DFT-HSE06 run on NaHS (P2_1/m, No. 11) finished: computed least direct gap = 4.41 eV
DFT-HSE06 run on Sn2Ra (P-3m1, No. 164) finished: computed band gap = 0.31 eV
DFT-r2SCAN run on Al2EuH8 (P-1, No. 2) finished: largest atomic moment = 6.72 μB, magnetisation = 0.77 T, lead of parallel spins over the best other order = 2 meV per magnetic atom
DFT-r2SCAN run on TlMnScSe3 (R3m) finished: density = 5.79 g/cm³, energy above competing phases = 16 meV/atom, cohesive energy = 4.09 eV/atom
DFT-PBE run on Pt2Pd3RhSi3 (Amm2, No. 38) finished: density = 11.37 g/cm³, energy above competing phases = 1 meV/atom, cohesive energy = 5.34 eV/atom, states at Fermi level = 0.38 per eV per atom
DFT-r2SCAN run on PtIrEu (Imma, No. 74) finished: net moment = 2.21 μB/atom
r2SCAN+U run on Na3Ni2AlO6 (C2) finished: computed band gap = 1.35 eV
DFT-r2SCAN run on MnO(SO4)·H2O (C2/m, No. 12) finished: density = 2.90 g/cm³, energy above competing phases = 57 meV/atom, cohesive energy = 4.18 eV/atom
r2SCAN+rVV10 run on LiNaB2O4 (R3, No. 146) finished: density = 2.51 g/cm³, energy above competing phases = 57 meV/atom, cohesive energy = 5.82 eV/atom
DFT-PBE run on CuTmP2Se6 (P31c, No. 159) finished: volume = 28.6 Å³/atom
DFT-PBE run on GaPd4 (I4/m, No. 87) finished: energy of formation = -0.38 eV/atom
DFT-r2SCAN run on NiAs-type FeSb (P6_3/mmc, No. 194) finished: volume = 18.5 Å³/atom